Calculated properties

Crystal  Symmetry  System  Method  Remark  Result
iridium (Ir)  No. 225  -  RPBE + transition-state theory with r²SCAN vibrations  the same calculation in r2SCAN missed its lab check on diffusion in compounds, but not in pure metals  Ea of the net-transport (non-tracer) diffusivity of Ir at 300 °C 4.05 eV; log₁₀(D / cm² s⁻¹) for net Ir transport at 100 °C (non-tracer) -53.7; log₁₀(D / cm² s⁻¹) for net Ir transport at 300 °C (non-tracer) -34.6; log₁₀(D / cm² s⁻¹) for net Ir transport at 400 °C (non-tracer) -29.3
IrSi  Pnma  0.2 at.% excess Si  PBEsol + transition-state theory with r²SCAN vibrations  the same calculation in r2SCAN missed its lab check on diffusion in compounds; the perfect crystal would probably distort at 0 K; a lower path may exist; the crystal distorts easily, so it may depend on the cell; may not be converged with the cell's size  Ea(Ir, ∥ c, 300 °C) for net transport, non-tracer 3.23 eV; log10 D_Ir (cm²/s) at 100 °C, ∥ c, net transport, not tracer -47.9; log10 D_Ir (cm²/s) at 300 °C, ∥ c, net transport, not tracer -32.7; log10 D_Ir (cm²/s) at 400 °C, ∥ c, net transport, not tracer -28.5